Computed values

| crystal | space group | theory | result |
|---|---|---|---|
| triclinic Ga2Ag5 | P-1 | GGA-PBEsol | E_f -0.04 eV per atom |
| orthorhombic Ni3CuFe | Imm2 | r²SCAN | calculated band gap Eg 0.00 eV |